Relaxed structures from a DFT study of ZnEt2 adsorbed on bare RuO2(110)

They can include metastable forms and reference structures, such as a clean host or a free molecule. Learned potentials proposed many of the starting structures, and made any amorphous part.

A slab (C4H10O72Ru36Zn, net moment 10.3 μB), relaxed in r2SCAN+rVV10 with the first 36 atoms held:
123
Lattice="11.253 0 0 -4.1649 10.4539 0 0 0 33" pbc="T T F"
O 0 0 5
O 8.683 1.742 5
O 6.114 3.484 5
O 3.544 5.227 5
O 0.975 6.969 5
O -1.594 8.711 5
O 2.367 0.725 6.229
Ru 4.341 0.871 6.229
Ru 9.967 0.871 6.229
O 6.316 1.017 6.229
O -0.202 2.467 6.229
Ru 1.772 2.613 6.229
Ru 7.398 2.613 6.229
O 3.747 2.759 6.229
O 8.481 4.21 6.229
Ru -0.797 4.356 6.229
Ru 4.829 4.356 6.229
O 1.177 4.501 6.229
O 5.911 5.952 6.229
Ru 2.26 6.098 6.229
Ru 7.886 6.098 6.229
O -1.392 6.244 6.229
O 3.342 7.694 6.229
Ru -0.31 7.84 6.229
Ru 5.316 7.84 6.229
O 7.29 7.986 6.229
O 0.773 9.436 6.229
Ru -2.879 9.582 6.229
Ru 2.747 9.582 6.229
O 4.721 9.728 6.229
O 0 0 7.457
O 8.683 1.742 7.457
O 6.114 3.484 7.457
O 3.544 5.227 7.457
O 0.975 6.969 7.457
O -1.594 8.711 7.457
O 4.342 0.87 8.098
O 1.769 2.616 8.102
O -0.802 4.36 8.111
O 7.891 6.093 8.111
O 5.319 7.837 8.102
O 2.746 9.584 8.098
Ru 5.627 0 9.323
Ru 3.058 1.744 9.317
Ru 0.477 3.491 9.335
Ru 6.611 6.962 9.334
Ru 4.031 8.709 9.317
Ru 0 0 9.41
O 1.975 0.147 9.375
O 6.708 1.596 9.378
Ru 8.683 1.741 9.413
O -0.597 1.889 9.378
O 4.14 3.339 9.375
Ru 6.114 3.485 9.415
O 8.089 3.63 9.385
O 1.569 5.082 9.38
Ru -2.082 5.227 9.356
Ru 3.544 5.227 9.415
O 5.52 5.372 9.38
O -1.001 6.823 9.385
Ru 0.975 6.968 9.415
O 2.948 7.114 9.375
O 7.685 8.564 9.377
Ru -1.594 8.712 9.413
O 0.38 8.857 9.378
O 5.114 10.306 9.375
O 4.343 0.872 10.562
O 1.777 2.618 10.55
O -0.791 4.36 10.598
O 7.88 6.094 10.597
O 5.312 7.836 10.55
O 2.745 9.582 10.563
O 0 0 11.333
O 8.68 1.737 11.336
O 6.11 3.486 11.341
O 3.544 5.227 11.343
O 0.978 6.967 11.341
O -1.591 8.716 11.336
Ru 4.347 0.872 12.413
Ru 1.792 2.599 12.398
Ru 5.296 7.854 12.399
Ru 2.741 9.581 12.413
O -0.165 2.454 12.538
Ru -0.775 4.327 12.498
Ru 7.863 6.126 12.497
O 7.254 7.999 12.538
O 2.389 0.737 12.621
Ru 9.973 0.87 12.646
O 6.305 0.996 12.612
Ru 7.397 2.608 12.647
O 3.747 2.741 12.619
O 8.484 4.223 12.603
O 1.186 4.462 12.614
O 5.903 5.992 12.613
O -1.396 6.23 12.603
O 3.341 7.713 12.619
Ru -0.309 7.845 12.647
O 0.783 9.458 12.612
Ru -2.884 9.583 12.646
O 4.699 9.717 12.621
Ru 4.832 4.364 12.659
Ru 2.257 6.09 12.659
O 0 0 13.769
O 8.695 1.753 13.767
O 6.123 3.487 13.771
O 3.544 5.227 13.782
O 0.965 6.966 13.77
O -1.607 8.7 13.767
H -0.252 3.136 14.606
Zn 9.17 5.224 14.614
H 7.339 7.31 14.604
C -0.645 3.981 15.165
C 7.735 6.47 15.169
H 1.251 5.041 15.321
H 5.847 5.399 15.331
H -1.371 3.48 15.829
H 8.46 6.978 15.828
C 0.452 4.679 15.966
C 6.64 5.773 15.975
H 7.012 4.92 16.546
H 0.085 5.541 16.528
H 0.894 3.984 16.686
H 6.192 6.473 16.687

A slab (C4H10O72Ru36Zn, net moment 10.3 μB), relaxed in r2SCAN+rVV10 with the first 36 atoms held:
123
Lattice="11.253 0 0 -4.1649 10.4539 0 0 0 33" pbc="T T F"
O 0 0 5
O 8.683 1.742 5
O 6.114 3.484 5
O 3.544 5.227 5
O 0.975 6.969 5
O -1.594 8.711 5
O 2.367 0.725 6.229
Ru 4.341 0.871 6.229
Ru 9.967 0.871 6.229
O 6.316 1.017 6.229
O -0.202 2.467 6.229
Ru 1.772 2.613 6.229
Ru 7.398 2.613 6.229
O 3.747 2.759 6.229
O 8.481 4.21 6.229
Ru -0.797 4.356 6.229
Ru 4.829 4.356 6.229
O 1.177 4.501 6.229
O 5.911 5.952 6.229
Ru 2.26 6.098 6.229
Ru 7.886 6.098 6.229
O -1.392 6.244 6.229
O 3.342 7.694 6.229
Ru -0.31 7.84 6.229
Ru 5.316 7.84 6.229
O 7.29 7.986 6.229
O 0.773 9.436 6.229
Ru -2.879 9.582 6.229
Ru 2.747 9.582 6.229
O 4.721 9.728 6.229
O 0 0 7.457
O 8.683 1.742 7.457
O 6.114 3.484 7.457
O 3.544 5.227 7.457
O 0.975 6.969 7.457
O -1.594 8.711 7.457
O 4.344 0.872 8.098
O 1.771 2.617 8.102
O -0.802 4.362 8.11
O 7.891 6.096 8.11
O 5.32 7.84 8.102
O 2.747 9.585 8.098
Ru 5.628 0.001 9.324
Ru 3.059 1.745 9.318
Ru 0.479 3.492 9.332
Ru 6.612 6.964 9.335
Ru 4.032 8.711 9.317
Ru 0.002 0.002 9.411
O 1.976 0.148 9.373
O 6.71 1.597 9.381
Ru 8.685 1.743 9.414
O -0.596 1.891 9.375
O 4.141 3.341 9.378
Ru 6.115 3.486 9.415
O 8.089 3.631 9.382
O 1.57 5.083 9.381
Ru -2.084 5.229 9.353
Ru 3.545 5.229 9.415
O 5.521 5.373 9.378
O -1 6.825 9.387
Ru 0.976 6.97 9.415
O 2.95 7.116 9.373
O 7.687 8.566 9.381
Ru -1.593 8.714 9.414
O 0.382 8.859 9.377
O 5.115 10.308 9.377
O 4.344 0.872 10.563
O 1.775 2.615 10.55
O -0.795 4.356 10.589
O 7.878 6.093 10.598
O 5.312 7.837 10.551
O 2.746 9.583 10.564
O 0.004 0.009 11.336
O 8.687 1.744 11.338
O 6.115 3.491 11.341
O 3.549 5.236 11.343
O 0.985 6.976 11.341
O -1.585 8.724 11.337
Ru 4.351 0.876 12.414
Ru 1.795 2.604 12.4
Ru 5.298 7.858 12.399
Ru 2.746 9.586 12.414
Ru -0.772 4.334 12.48
Ru 7.863 6.129 12.502
O 7.256 8.003 12.534
O 2.393 0.741 12.628
O 6.31 1.001 12.609
O -0.164 2.465 12.559
Ru 7.402 2.615 12.648
O 3.749 2.745 12.611
O 8.489 4.228 12.608
O 1.19 4.469 12.584
O 5.904 5.995 12.618
O -1.393 6.237 12.587
O 3.345 7.717 12.631
Ru -0.301 7.85 12.645
O 0.789 9.462 12.619
Ru -2.881 9.587 12.647
O 4.704 9.722 12.618
Ru 9.977 0.876 12.653
Ru 4.833 4.367 12.656
Ru 2.259 6.092 12.664
O 0.002 0.001 13.773
O 8.698 1.756 13.771
O 6.123 3.487 13.767
O 3.541 5.224 13.782
O 0.965 6.958 13.776
O -1.605 8.697 13.765
H 0.031 3.445 14.597
Zn -2.013 5.318 14.604
H 7.307 7.325 14.61
C 7.728 6.481 15.15
C -0.503 4.184 15.19
H 5.851 5.392 15.309
H 0.243 4.92 15.506
H 8.443 6.994 15.819
C 6.66 5.736 15.949
H 9.361 2.72 16.03
C -1.156 3.447 16.375
H 7.05 4.856 16.465
H 6.228 6.397 16.707
H -0.396 2.903 16.944
H 9.602 4.128 17.072

A slab (C4H10O72Ru36Zn, net moment 9.3 μB), relaxed in r2SCAN+rVV10 with the first 36 atoms held:
123
Lattice="11.253 0 0 -4.1649 10.4539 0 0 0 33" pbc="T T F"
O 0 0 5
O 8.683 1.742 5
O 6.114 3.484 5
O 3.544 5.227 5
O 0.975 6.969 5
O -1.594 8.711 5
O 2.367 0.725 6.229
Ru 4.341 0.871 6.229
Ru 9.967 0.871 6.229
O 6.316 1.017 6.229
O -0.202 2.467 6.229
Ru 1.772 2.613 6.229
Ru 7.398 2.613 6.229
O 3.747 2.759 6.229
O 8.481 4.21 6.229
Ru -0.797 4.356 6.229
Ru 4.829 4.356 6.229
O 1.177 4.501 6.229
O 5.911 5.952 6.229
Ru 2.26 6.098 6.229
Ru 7.886 6.098 6.229
O -1.392 6.244 6.229
O 3.342 7.694 6.229
Ru -0.31 7.84 6.229
Ru 5.316 7.84 6.229
O 7.29 7.986 6.229
O 0.773 9.436 6.229
Ru -2.879 9.582 6.229
Ru 2.747 9.582 6.229
O 4.721 9.728 6.229
O 0 0 7.457
O 8.683 1.742 7.457
O 6.114 3.484 7.457
O 3.544 5.227 7.457
O 0.975 6.969 7.457
O -1.594 8.711 7.457
O 4.342 0.87 8.098
O 1.768 2.619 8.1
O -0.803 4.36 8.105
O 7.887 6.094 8.109
O 5.321 7.83 8.105
O 2.748 9.578 8.1
Ru 3.055 1.747 9.311
Ru 0.461 3.502 9.341
Ru 6.611 6.959 9.337
Ru 4.035 8.706 9.323
Ru 1.46 10.451 9.323
Ru 11.251 0 9.404
O 1.973 0.149 9.366
O 6.707 1.593 9.375
Ru 8.681 1.739 9.412
O -0.6 1.89 9.375
O 4.141 3.34 9.385
Ru 6.116 3.483 9.419
O 8.092 3.627 9.381
O 1.566 5.082 9.38
Ru -2.064 5.213 9.354
Ru 3.541 5.227 9.425
O 5.519 5.369 9.395
O -1.001 6.822 9.386
Ru 0.976 6.967 9.42
O 2.95 7.114 9.381
O 7.68 8.563 9.371
Ru -1.6 8.712 9.404
O 0.377 8.858 9.384
O 5.113 10.304 9.371
O 1.769 2.623 10.54
O 4.339 0.875 10.555
O -0.794 4.361 10.596
O 7.902 6.084 10.601
O 5.317 7.832 10.565
O 2.75 9.582 10.559
O 8.672 1.73 11.335
O 6.129 3.484 11.348
O 0.986 6.956 11.34
O -1.635 8.72 11.324
O 7.079 10.449 11.326
O 3.536 5.226 11.371
Ru 4.333 0.878 12.406
Ru 1.767 2.616 12.384
Ru 5.314 7.829 12.417
Ru 2.746 9.574 12.409
Ru 7.898 6.094 12.468
O 0.78 9.454 12.532
O 2.368 0.754 12.596
Ru 9.964 0.853 12.639
O 6.294 0.986 12.608
O -0.19 2.452 12.556
O 3.729 2.744 12.61
O 1.182 4.484 12.629
O 5.934 5.964 12.625
O 3.342 7.701 12.614
Ru -0.314 7.874 12.55
O 7.27 7.97 12.59
O 4.703 9.691 12.614
Ru 7.396 2.604 12.665
O 8.501 4.209 12.701
Ru -0.793 4.327 12.676
Ru 4.84 4.349 12.68
Ru 2.261 6.087 12.652
O -1.375 6.231 12.717
Ru -2.901 9.595 12.663
O 8.664 1.678 13.761
O 6.113 3.455 13.796
O 3.574 5.223 13.774
O -1.592 8.788 13.76
O 7.073 10.442 13.792
O 0.954 7.044 13.899
H 8.05 6.048 14.723
H 0.268 3.252 14.787
C -0.492 4.041 14.757
H 0.053 4.94 15.084
Zn -0.449 6.993 15.125
H 7.708 7.766 15.051
H 8.73 4.292 15.54
C 7.983 6.825 15.52
H 9.332 2.651 15.574
C 9.624 3.691 15.696
H 7.148 6.487 16.142
C -1.966 6.954 16.309
H -1.311 3.833 16.735
H -1.983 7.887 16.877
H -1.851 6.137 17.021

A slab (C4H10O72Ru36Zn, net moment 9.2 μB), relaxed in r2SCAN+rVV10 with the first 36 atoms held:
123
Lattice="11.253 0 0 -4.1649 10.4539 0 0 0 33" pbc="T T F"
O 0 0 5
O 8.683 1.742 5
O 6.114 3.484 5
O 3.544 5.227 5
O 0.975 6.969 5
O -1.594 8.711 5
O 2.367 0.725 6.229
Ru 4.341 0.871 6.229
Ru 9.967 0.871 6.229
O 6.316 1.017 6.229
O -0.202 2.467 6.229
Ru 1.772 2.613 6.229
Ru 7.398 2.613 6.229
O 3.747 2.759 6.229
O 8.481 4.21 6.229
Ru -0.797 4.356 6.229
Ru 4.829 4.356 6.229
O 1.177 4.501 6.229
O 5.911 5.952 6.229
Ru 2.26 6.098 6.229
Ru 7.886 6.098 6.229
O -1.392 6.244 6.229
O 3.342 7.694 6.229
Ru -0.31 7.84 6.229
Ru 5.316 7.84 6.229
O 7.29 7.986 6.229
O 0.773 9.436 6.229
Ru -2.879 9.582 6.229
Ru 2.747 9.582 6.229
O 4.721 9.728 6.229
O 0 0 7.457
O 8.683 1.742 7.457
O 6.114 3.484 7.457
O 3.544 5.227 7.457
O 0.975 6.969 7.457
O -1.594 8.711 7.457
O 4.35 0.876 8.104
O 1.781 2.624 8.102
O -0.791 4.364 8.102
O 7.892 6.103 8.101
O 5.312 7.845 8.104
O 2.748 9.587 8.106
Ru 5.634 0.001 9.338
Ru 3.065 1.749 9.323
Ru 0.492 3.492 9.329
Ru -2.075 5.232 9.329
Ru 6.6 6.97 9.32
Ru 4.027 8.717 9.338
Ru 0.004 0.007 9.409
O 1.977 0.155 9.366
O 6.719 1.598 9.39
Ru 8.693 1.747 9.412
O -0.588 1.895 9.363
O 4.148 3.344 9.392
Ru 6.124 3.488 9.415
O 8.097 3.634 9.373
O 1.573 5.088 9.391
Ru 3.548 5.234 9.414
O 5.523 5.373 9.376
O -0.999 6.832 9.394
Ru 0.977 6.976 9.421
O 2.949 7.121 9.38
O 7.682 8.571 9.383
Ru -1.595 8.722 9.412
O 0.38 8.864 9.385
O 5.117 10.31 9.384
O 4.347 0.876 10.568
O 1.776 2.616 10.561
O -0.795 4.351 10.572
O 7.884 6.098 10.554
O 5.307 7.824 10.556
O 2.742 9.583 10.593
O 0.017 0.038 11.337
O 8.722 1.764 11.34
O 3.567 5.241 11.346
O 0.986 6.993 11.35
O -1.611 8.771 11.349
O 6.157 3.496 11.354
Ru 4.361 0.895 12.421
Ru 1.797 2.628 12.412
Ru -0.776 4.39 12.432
Ru 7.903 6.124 12.406
Ru 5.351 7.876 12.413
O -1.39 6.28 12.511
Ru 2.766 9.608 12.464
O 6.323 1.022 12.597
O -0.16 2.516 12.64
O 3.764 2.775 12.597
O 8.523 4.259 12.635
Ru 4.879 4.353 12.618
O 1.204 4.505 12.55
O 5.941 5.981 12.622
Ru 2.27 6.082 12.563
O 3.358 7.708 12.608
Ru -0.348 7.898 12.59
O 7.29 7.996 12.608
O 0.78 9.472 12.62
O 4.744 9.73 12.56
O 2.397 0.774 12.651
Ru 9.996 0.895 12.663
Ru 7.443 2.623 12.667
Ru -2.888 9.627 12.69
O -0.007 0.021 13.825
O 8.721 1.74 13.804
O 6.171 3.482 13.759
O -1.649 8.749 13.786
O 3.599 5.255 13.9
O 0.947 6.959 13.873
H 3.438 10.097 14.447
H -0.169 4.566 14.713
Zn 4.041 6.819 14.731
H 2.106 8.957 14.938
H -1.386 5.871 14.952
C 0.668 6.518 15.192
C 3.037 9.444 15.246
C -0.43 5.472 15.286
H 1.598 6.108 15.612
C 4.121 8.47 15.723
H 5.107 8.937 15.681
H 0.381 7.393 15.787
H 2.768 10.175 16.016
H -0.541 5.14 16.321
H 3.948 8.19 16.767

A slab (C4H10O72Ru36Zn, net moment 9.1 μB), relaxed in r2SCAN+rVV10 with the first 36 atoms held:
123
Lattice="11.253 0 0 -4.1649 10.4539 0 0 0 33" pbc="T T F"
O 0 0 5
O 8.683 1.742 5
O 6.114 3.484 5
O 3.544 5.227 5
O 0.975 6.969 5
O -1.594 8.711 5
O 2.367 0.725 6.229
Ru 4.341 0.871 6.229
Ru 9.967 0.871 6.229
O 6.316 1.017 6.229
O -0.202 2.467 6.229
Ru 1.772 2.613 6.229
Ru 7.398 2.613 6.229
O 3.747 2.759 6.229
O 8.481 4.21 6.229
Ru -0.797 4.356 6.229
Ru 4.829 4.356 6.229
O 1.177 4.501 6.229
O 5.911 5.952 6.229
Ru 2.26 6.098 6.229
Ru 7.886 6.098 6.229
O -1.392 6.244 6.229
O 3.342 7.694 6.229
Ru -0.31 7.84 6.229
Ru 5.316 7.84 6.229
O 7.29 7.986 6.229
O 0.773 9.436 6.229
Ru -2.879 9.582 6.229
Ru 2.747 9.582 6.229
O 4.721 9.728 6.229
O 0 0 7.457
O 8.683 1.742 7.457
O 6.114 3.484 7.457
O 3.544 5.227 7.457
O 0.975 6.969 7.457
O -1.594 8.711 7.457
O 4.34 0.867 8.101
O 1.766 2.61 8.106
O -0.795 4.357 8.107
O 7.893 6.103 8.104
O 5.319 7.846 8.101
O 2.747 9.583 8.102
Ru 3.056 1.74 9.324
Ru 0.482 3.485 9.341
Ru -2.075 5.228 9.335
Ru 6.605 6.974 9.323
Ru 4.034 8.715 9.329
Ru 1.46 10.451 9.327
Ru 0.002 0.001 9.416
O 1.976 0.145 9.384
O 6.702 1.599 9.373
Ru 8.676 1.748 9.41
O -0.601 1.89 9.391
O 4.139 3.337 9.369
Ru 6.112 3.488 9.409
O 8.086 3.637 9.375
O 1.575 5.077 9.386
Ru 3.55 5.226 9.409
O 5.523 5.376 9.366
O -0.993 6.824 9.393
Ru 0.981 6.967 9.415
O 2.956 7.114 9.378
O 7.686 8.567 9.383
Ru -1.593 8.712 9.426
O 0.381 8.855 9.39
O 5.112 10.313 9.39
O 4.341 0.87 10.566
O 1.772 2.599 10.562
O -0.798 4.364 10.587
O 7.892 6.107 10.562
O 5.32 7.843 10.566
O 2.746 9.583 10.568
O 8.637 1.773 11.338
O 6.103 3.499 11.339
O 3.578 5.222 11.336
O -4.161 10.451 11.347
O 1.014 6.964 11.352
O -1.593 8.714 11.361
Ru 4.355 0.877 12.419
Ru 1.797 2.633 12.421
Ru 7.894 6.115 12.415
Ru 5.324 7.849 12.418
Ru 2.747 9.586 12.422
O -0.197 2.469 12.549
Ru -0.788 4.365 12.461
O 2.384 0.732 12.628
Ru 9.916 0.881 12.569
O 6.302 1.006 12.639
O 3.749 2.744 12.617
O 8.482 4.259 12.605
O 1.192 4.482 12.576
O 5.939 5.986 12.629
O -1.387 6.247 12.592
O 3.375 7.719 12.628
Ru -0.264 7.814 12.603
O 7.29 7.999 12.607
O 0.78 9.444 12.613
Ru -2.888 9.593 12.593
O 4.709 9.727 12.581
Ru 7.38 2.648 12.679
Ru 4.844 4.364 12.674
Ru 2.303 6.082 12.667
O 8.659 1.799 13.768
O 6.108 3.508 13.824
O 3.569 5.216 13.819
O 1.045 6.931 13.767
O 11.231 0.037 13.892
O -1.597 8.691 13.89
H -1.088 3.866 14.446
Zn 0.437 1.583 14.727
H -0.021 5.261 14.919
H -0.456 9.994 15.013
H 1.738 3.712 15.115
C -1.264 9.255 15.145
C -0.367 4.265 15.204
C 0.795 3.308 15.5
H -2.15 9.792 15.508
H 0.039 7.658 15.766
H -1.036 4.374 16.061
C -0.844 8.184 16.129
H -1.653 7.464 16.267
H 0.94 3.185 16.575
H -0.612 8.636 17.095

A slab (C4H10O72Ru36Zn, net moment 9 μB), relaxed in r2SCAN+rVV10 with the first 36 atoms held:
123
Lattice="11.253 0 0 -4.1649 10.4539 0 0 0 33" pbc="T T F"
O 0 0 5
O 8.683 1.742 5
O 6.114 3.484 5
O 3.544 5.227 5
O 0.975 6.969 5
O -1.594 8.711 5
O 2.367 0.725 6.229
Ru 4.341 0.871 6.229
Ru 9.967 0.871 6.229
O 6.316 1.017 6.229
O -0.202 2.467 6.229
Ru 1.772 2.613 6.229
Ru 7.398 2.613 6.229
O 3.747 2.759 6.229
O 8.481 4.21 6.229
Ru -0.797 4.356 6.229
Ru 4.829 4.356 6.229
O 1.177 4.501 6.229
O 5.911 5.952 6.229
Ru 2.26 6.098 6.229
Ru 7.886 6.098 6.229
O -1.392 6.244 6.229
O 3.342 7.694 6.229
Ru -0.31 7.84 6.229
Ru 5.316 7.84 6.229
O 7.29 7.986 6.229
O 0.773 9.436 6.229
Ru -2.879 9.582 6.229
Ru 2.747 9.582 6.229
O 4.721 9.728 6.229
O 0 0 7.457
O 8.683 1.742 7.457
O 6.114 3.484 7.457
O 3.544 5.227 7.457
O 0.975 6.969 7.457
O -1.594 8.711 7.457
O 4.343 0.872 8.1
O 1.77 2.616 8.105
O -0.792 4.363 8.108
O 7.897 6.106 8.106
O 5.324 7.85 8.101
O 2.75 9.589 8.101
Ru 5.627 0.002 9.327
Ru 3.059 1.744 9.324
Ru 0.484 3.488 9.338
Ru -2.073 5.231 9.339
Ru 6.609 6.975 9.325
Ru 4.037 8.72 9.325
Ru 0.007 0.006 9.416
O 1.98 0.149 9.377
O 6.705 1.604 9.379
Ru 8.679 1.753 9.41
O -0.599 1.893 9.384
O 4.141 3.342 9.377
Ru 6.115 3.493 9.41
O 8.089 3.64 9.369
O 1.578 5.081 9.39
Ru 3.553 5.231 9.41
O 5.525 5.38 9.362
O -0.991 6.827 9.401
Ru 0.986 6.972 9.414
O 2.959 7.119 9.371
O 7.69 8.571 9.388
Ru -1.59 8.717 9.426
O 0.386 8.859 9.386
O 5.117 10.318 9.394
O 4.343 0.873 10.568
O 1.768 2.599 10.56
O -0.799 4.353 10.589
O 7.887 6.1 10.568
O 5.319 7.844 10.557
O 2.749 9.588 10.566
O 0.018 0.021 11.348
O 8.651 1.795 11.339
O 6.119 3.521 11.341
O 3.589 5.241 11.339
O 1.032 6.971 11.35
O -1.578 8.743 11.358
Ru 4.364 0.887 12.421
Ru 1.815 2.639 12.415
Ru 7.907 6.14 12.426
Ru 5.328 7.868 12.408
Ru 2.754 9.603 12.419
Ru -0.773 4.384 12.461
O -1.37 6.266 12.534
O 7.295 8.026 12.544
Ru 9.925 0.895 12.568
O 6.311 1.023 12.631
O -0.18 2.487 12.599
O 3.763 2.759 12.614
O 8.503 4.277 12.629
O 1.212 4.487 12.575
O 5.948 6.011 12.641
O 3.38 7.736 12.642
Ru -0.252 7.827 12.589
O 0.795 9.455 12.612
Ru -2.88 9.614 12.597
O 4.719 9.743 12.566
O 2.394 0.748 12.65
Ru 7.393 2.667 12.681
Ru 4.856 4.386 12.676
Ru 2.311 6.096 12.676
O 8.66 1.802 13.773
O 6.122 3.527 13.826
O 3.579 5.228 13.823
O 1.03 6.923 13.769
O -0.016 0.045 13.891
O -1.571 8.694 13.871
H -0.176 4.831 14.439
Zn 0.26 1.608 14.791
H 8.523 6.383 14.783
H 9.648 3.826 14.983
H 7.382 7.738 15.063
C -1.782 8.29 15.213
C -0.643 4.26 15.27
C 8.331 7.298 15.368
H -0.84 7.858 15.568
C 0.344 3.228 15.819
H -1.995 9.185 15.811
H 1.356 3.639 15.859
H -0.85 5.057 15.992
H 8.247 6.978 16.409
H 0.071 2.957 16.843

A slab (C4H10O72Ru36Zn, net moment 9.2 μB), relaxed in r2SCAN+rVV10 with the first 36 atoms held:
123
Lattice="11.253 0 0 -4.1649 10.4539 0 0 0 33" pbc="T T F"
O 0 0 5
O 8.683 1.742 5
O 6.114 3.484 5
O 3.544 5.227 5
O 0.975 6.969 5
O -1.594 8.711 5
O 2.367 0.725 6.229
Ru 4.341 0.871 6.229
Ru 9.967 0.871 6.229
O 6.316 1.017 6.229
O -0.202 2.467 6.229
Ru 1.772 2.613 6.229
Ru 7.398 2.613 6.229
O 3.747 2.759 6.229
O 8.481 4.21 6.229
Ru -0.797 4.356 6.229
Ru 4.829 4.356 6.229
O 1.177 4.501 6.229
O 5.911 5.952 6.229
Ru 2.26 6.098 6.229
Ru 7.886 6.098 6.229
O -1.392 6.244 6.229
O 3.342 7.694 6.229
Ru -0.31 7.84 6.229
Ru 5.316 7.84 6.229
O 7.29 7.986 6.229
O 0.773 9.436 6.229
Ru -2.879 9.582 6.229
Ru 2.747 9.582 6.229
O 4.721 9.728 6.229
O 0 0 7.457
O 8.683 1.742 7.457
O 6.114 3.484 7.457
O 3.544 5.227 7.457
O 0.975 6.969 7.457
O -1.594 8.711 7.457
O 4.346 0.869 8.106
O 1.779 2.619 8.101
O -0.791 4.366 8.101
O 7.891 6.108 8.102
O 5.318 7.848 8.105
O 2.745 9.583 8.107
Ru 5.632 -0.001 9.341
Ru 3.06 1.742 9.327
Ru 0.494 3.491 9.324
Ru -2.08 5.236 9.328
Ru 6.606 6.975 9.328
Ru 4.027 8.715 9.334
Ru -0.001 0.009 9.411
O 1.973 0.151 9.382
O 6.713 1.599 9.382
Ru 8.686 1.75 9.409
O -0.593 1.897 9.367
O 4.148 3.338 9.382
Ru 6.122 3.489 9.409
O 8.094 3.638 9.363
O 1.579 5.085 9.393
Ru 3.555 5.228 9.413
O 5.527 5.376 9.368
O -0.997 6.83 9.39
Ru 0.978 6.975 9.418
O 2.953 7.115 9.384
O 7.684 8.574 9.394
Ru -1.592 8.717 9.421
O 0.383 8.861 9.383
O 5.111 10.314 9.384
O 4.338 0.871 10.569
O 1.777 2.615 10.565
O -0.795 4.357 10.557
O 7.885 6.097 10.571
O 5.313 7.84 10.561
O 2.745 9.573 10.588
O -0.019 0.052 11.348
O 8.691 1.779 11.336
O 6.149 3.51 11.338
O 3.598 5.225 11.348
O 0.991 6.979 11.35
O -1.584 8.734 11.35
Ru 4.356 0.892 12.427
Ru 1.791 2.625 12.419
Ru -0.775 4.369 12.407
Ru 7.907 6.126 12.43
Ru 5.33 7.862 12.412
O -1.37 6.249 12.534
O 7.289 8.015 12.549
Ru 2.769 9.631 12.463
O 2.379 0.75 12.609
O 6.312 1.038 12.555
O -0.176 2.515 12.641
O 3.758 2.75 12.617
O 8.523 4.258 12.638
O 1.193 4.503 12.571
O 5.95 5.998 12.642
Ru 2.305 6.068 12.598
O 3.367 7.711 12.635
Ru -0.302 7.828 12.574
O 0.776 9.453 12.613
Ru -2.915 9.635 12.587
O 4.724 9.734 12.601
Ru 9.957 0.911 12.681
Ru 7.417 2.642 12.659
Ru 4.875 4.36 12.679
O 11.204 0.045 13.777
O 8.671 1.766 13.818
O 6.155 3.495 13.815
O 3.598 5.202 13.767
O 0.987 6.921 13.903
O -1.62 8.725 13.863
Zn 1.815 8.343 14.649
H 7.408 0.049 14.654
H 4.723 0.524 14.746
H 7.874 6.843 14.807
H -1.707 6.239 15.052
C -1.912 8.389 15.208
C 2.477 10.032 15.291
C -2.443 6.975 15.373
C 5.494 0.558 15.54
H 5.841 1.592 15.586
H -2.638 9.123 15.574
H -0.992 8.502 15.8
H 3.026 9.817 16.214
H -2.691 6.783 16.419
H 4.956 0.322 16.46
